First-principles data

Calculations on RbMgFe2Cl8 (space group C2/m) with r²SCAN+U+rVV10 yield a V/N of 26.9 Å³ per atom.